DFT results

Formula & System & Functional & Remark & Result \\
\hline
an isolated pair of neutral Co and Os atoms & lowest electronic state found, relative to the separate atoms & scalar-relativistic Hartree-Fock & not checked against measurements & E_int at R = 0.8 Å 404.7 eV; E_int at R = 0.9 Å 235.6 eV \\
low-density a-InGaZnO4 (ρ = 4.75 g/cm³) & O atom (bonded to 2 In and 2 Ga; 3.50 Å from the defect) at an O vacancy (charge +2; the missing O was bonded to 3 In; nearest metals In at 2.3 Å, In at 2.5 Å, In at 2.7 Å, Ga at 3.2 Å and Ga at 3.6 Å) & LAK on r2SCAN geometries & such values missed their lab check; a learned potential made the glass & ¹⁷O quadrupole coupling constant (C_Q) 3.12 MHz \\
amorphous In-Zn mixed oxide with a molar In-to-Zn ratio of 1:5 & O atom (bonded to 2 In and 2 Zn; 3.42 Å from the defect) at an O vacancy (charge 0; the missing O was bonded to 3 In; nearest metals In at 1.8 Å, In at 1.9 Å, In at 2.3 Å, Zn at 3.1 Å and Zn at 3.2 Å) & r²SCAN & not checked against measurements; a learned potential made the glass; with the core hole its sign may differ & O 1s XPS binding energy shift (initial-state approximation) referenced to the mean of all O sites in the defect-free film -0.08 eV; O 1s binding energy shift in the initial-state approximation, relative to the same atom without the defect 0.02 eV \\
C2H6 adsorbed on Ge(100)-(2×1), with one H on each dimer atom & coverage 0.78 per nm², intact & r2SCAN+rVV10 & - & smallest interatomic distance between non-bonded adsorbate H and surface H atoms 2.44 angstrom; largest C-H bond length change upon adsorption 0.003 angstrom; maximum change in C–C bond length upon adsorption -0.001 angstrom \\
gaseous Nb(N(CH3)2)Br4 & - & ωB97X-D3(BJ) & - & total dipole moment 5.04 D \\
Ta(NH3)Cl2* dissociation to Ta(NH3)Cl* + Cl* over ε-TaN(10-11) with N termination & - & rev-vdW-DF2 & - & Ta-Cl separation at the saddle point for the dissociating bond 3.01 angstrom; magnitude of the imaginary frequency at the transition state in the rigid-slab approximation 82 cm^-1; q_ads(TS), net Bader charge 0.24 e; ZPVE correction to the forward barrier height -0.03 eV \\
clean Si(001)-2×1 & reaction GeH2(g) → GeH2* (addition to dangling bonds; the Ge atom bridges the two sites) at neighbouring atoms of two dimers in one row (bare Si and bare Si), 2.36 nm² cell & r2SCAN+rVV10 & this method missed its lab check on barriers; a barrierless path may exist; a lower path may exist; a state with two lone dangling bonds may have a lower, spin-polarized form & activation barrier from the adsorbed state 1.01 eV; ETS relative to separated reactants -2.10 eV; reverse activation energy 1.02 eV \\
pair of neutral Ne and Rh atoms in vacuum & lowest state identified, atoms colliding head-on, vs. initial relative kinetic energy & scalar-relativistic r2SCAN & not checked against measurements & minimum approach distance at an energy of 1 eV 1.984 angstrom; minimum approach distance at an energy of 3 eV 1.702 angstrom; minimum approach distance at an energy of 10 eV 1.432 angstrom; minimum approach distance at an energy of 30 eV 1.190 angstrom; minimum approach distance at an energy of 100 eV 0.922 angstrom; minimum approach distance at an energy of 300 eV 0.689 angstrom \\
yttrium-doped TiO2 anatase with interstitial lithium (1 Y in place of Ti and 1 Li_int in 8 formula units) & relaxed to zero stress, lowest-energy configuration sampled & HSE06 on r2SCAN+rVV10 geometries & the same calculation in r2SCAN+rVV10 missed its lab check; these methods wrongly put other TiO2 phases below rutile & energy relative to rutile -100.4 meV per formula unit \\
the reaction HCl* → Cl* + H* on Ir(111) precovered with 6.8 Cl per nm² & 1.03 nm² cell & r2SCAN+rVV10//rev-vdW-DF2 & the same calculation in rev-vdW-DF2 missed its lab check on clean surfaces' barriers; it binds differently on the clean surface & coverage-induced shift of the transition-state energy from its clean-surface value, both relative to the gas phase 0.04 eV \\
gaseous CoH & name: cobalt monohydride & ωB97M-V without VV10//ωB97X-D3(BJ) & not checked against measurements & mean static electronic polarizability volume α′ 6.48 Å3 \\
V_O in a-In-Ga-Zn-O (In:Ga:Zn = 3:1:1) & model 3 (168 atoms/cell) & HSE & a learned potential made the glass; not checked against measurements; the highest saddle's energy is only estimated & percolation barrier for migration, referenced to the deepest site, charge +2 1.50 eV \\